Simulation summary

m-HfO$_{2}$, C$_\text{O}$, O site, CN = 3 (Hf), d$_{avg}$ = 2.08 Å, M = 0 μB (q = +4), 1 μB (q = +3), metastable at q = +4
functional: r²SCAN
remark: it has rearranged away from the named sites; the host also self-traps holes; such energies were too low in their lab check
classical (Franck-Condon) emission energy for radiative hole capture at charge +3: 0.33 eV
vertical optical transition energy for hole ionization at q = +4: 2.84 eV

beta-Si$_{3}$N$_{4}$ [P6$_{3}$/m], Sb$_\text{Si}$, N↑ − N↓ equivalent to 1 μB at q = 0 and 0 μB at q = -1, higher-lying local minimum at q = 0
functional: DD-r2SCAN
remark: it has rearranged away from the named sites; one charge is never the lowest (negative U); such values missed their lab check
classical (Franck-Condon) emission energy for radiative electron capture at charge 0: 3.59 eV
vertical defect-to-conduction-band transition energy, initial charge -1: 5.55 eV
classical (Franck-Condon) emission energy for radiative hole capture at charge -1: 1.40 eV
vertical optical transition energy for hole ionization at q = 0: 3.36 eV

4H-SiC [P6$_{3}$mc], Mo$_\text{Si}$, k configuration on the Si sublattice, M(q = +1) = 1 μ_B, M(q = 0) = 2 μ_B
functional: HSE
remark: such energies were too low in their lab check
classical (Franck-Condon) emission energy for radiative electron capture at charge +1: 1.61 eV
vertical defect-to-conduction-band transition energy, initial charge 0: 2.28 eV
classical (Franck-Condon) emission energy for radiative hole capture at charge 0: 0.86 eV
vertical optical transition energy for hole ionization at q = +1: 1.53 eV